DFT results

DFT (r2SCAN) gives a Ga atom (with a share of the trapped electrons; neighbours O at 1.86, 1.87, 2.03 and 2.28 Å; nearest metal Ga at 2.40 Å; 3.0 Å from the defect) at interstitial H (charge -1; as a hydroxyl; nearest metals Ga at 2.3 Å, Ga at 2.3 Å, Ga at 2.4 Å, Ga at 2.5 Å and Ga at 2.9 Å) in amorphous Ga2O3 (remark: such values missed their lab check; a learned potential made the glass; metals trap two of the electrons; includes a lasting rearrangement of the glass; the sign means little, as η is near 1) a ⁷¹Ga quadrupole coupling C_Q (eQV_zz/h) of 28.3 MHz and an electric field gradient asymmetry parameter of 0.87.